With DD-RSH-CAM, we obtain for the Rh_Zr defect in monoclinic zirconia a d_NN(Rh–O) at q = +5 of 1.84 Å, a Rh displacement from the ideal lattice site, charge state +5 of 0.33 Å, a d_NN(Rh–O) at q = +3 of 1.85 Å, a Rh displacement from the ideal lattice site, charge state +3 of 0.44 Å, a d_NN(Rh–O) at q = +1 of 1.92 Å and a Rh displacement from the ideal lattice site, charge state +1 of 0.33 Å.